Calculated properties

With DFT-r2SCAN, we obtain for SrGaTaO5 (space group C2/c) an average volume per atom of 13.6 Å3/atom.